[r2SCAN meta-GGA] UPdGa (space group P-62m), (10-10) surface, ending in UPdGa over Ga: E_vac − E_F = 3.21 eV
[HSE06 hybrid DFT] (210)-oriented BFN2Sr2 surface (space group Pnma), N termination above F, from the bulk band edges: conduction band minimum below the vacuum level = 0.74 eV
[RPA+ on r²SCAN's orbitals] zinc telluride (ZnTe), migration of the titanium interstitial, zinc-blende, singly positive, unpaired electrons: 3 (remark: this method missed its lab check): E_m (3D) = 1.42 eV
[r²SCAN with HSE06 band edges] sulvanite-type copper vanadium selenide, arsenic on the selenium site (As_Se), under the most favorable growth conditions for the defect (remark: further charges may be stable): formation energy E_f of the defect with charge 0 for a Fermi level at the top of the valence band = 1.17 eV, formation energy E_f of the defect with charge -1 for a Fermi level at the top of the valence band = 1.49 eV
[RPA+ on HSE06's orbitals] titania (TiO2), migration of the carbon interstitial, anatase, net charge +4 (remark: this method missed its lab check): E_m (3D) = 1.38 eV
[r²SCAN+rVV10] (010)-oriented ClCuH3O3Zn surface (space group P21/m), half a layer of H termination above half a layer of O, half a layer of Cu, half a layer of O, half a layer of H and ZnOHCl: bulk CBM minus lowest unoccupied surface-state energy = 0.43 eV, azimuthally averaged tensile surface stress = 0.2 N/m
[r²SCAN+rVV10] EuS2Tl (space group R-3m), neutral thallium vacancy defect (Vac_Tl), Tl-rich conditions: formation enthalpy = 2.00 eV
[r²SCAN with HSE06 band edges] Bi2DyIO4 (space group P4/mmm), europium on the bismuth site (Eu_Bi) (remark: further charges may be stable): N_unpaired (q = 0) = 6, N_unpaired (q = -1) = 7